First-principles data

1. O vacancy with added F near the interface of SiO₂ on Si₀.₇₅Ge₀.₂₅(001) strained to Si, 5.6 Å into the amorphous SiO2 from interface 1: r²SCAN (remark: one site in one model; one charge is only metastable; the same calculation in HSE06 missed its lab check) transition level above valence band of Si0.75Ge0.25 (0/-1) 0.72 eV